{"formula": "O5TaV", "sg": "Pmc21, #26", "case": "in the TaNbO5 lattice", "xc": "r2SCAN meta-GGA", "⟨d_NN⟩ [Å]": 1.789, "V-site bond length averaged over the 5 nearest neighbours [Å]": 1.820}
{"formula": "ZrSnTe4", "case": "sheet", "xc": "DFT (PBE)", "⟨d_NN⟩ [Å]": 2.923, "vertical distance between the top and bottom atoms [Å]": 3.575, "lattice constant a [Å]": 3.980, "b [Å]": 7.261, "Te-site bond length averaged over the 3 nearest neighbours [Å]": 2.955}
{"formula": "Ga3In2PSb4", "sg": "R3m, #160", "case": "-3% (10-10) biaxial strain, out-of-plane dimension fixed", "xc": "DFT (PBE)", "⟨d_NN⟩ [Å]": 2.589, "distance from phosphorus to the closest atom in its first coordination shell [Å]": 2.349, "longest P–X distance (X = first-shell neighbor) [Å]": 2.616}
{"formula": "GaIn3P4", "sg": "P-43m, #215", "case": "-3% (001) biaxial strain, out-of-plane dimension fixed", "xc": "DFT (PBEsol)", "⟨d_NN⟩ [Å]": 2.393, "distance from phosphorus to the closest atom in its first coordination shell [Å]": 2.336, "longest P–X distance (X = first-shell neighbor) [Å]": 2.488}